DFT results

## ZrSSe (P6<sub>3</sub>mc, hexagonal)
rev-vdW-DF2 results
calculated E<sub>g</sub>^dir: 1.191 eV